DFT results

Task: estimate the ωB97M-V//ωB97X-D3(BJ) result for gaseous NiF(iPr-amd) (name: (N,N'-diisopropylacetamidinato)fluoronickel).
Answer: anion energy change on optimisation from the neutral molecule's geometry -0.22 eV

Q: What does ωB97M-V//ωB97X-D3(BJ) give for gaseous MoF5(hmds) (name: (bis(trimethylsilyl)amido)pentafluoromolybdenum)?
A: The anion energy change on optimisation from the neutral molecule's geometry is -0.61 eV.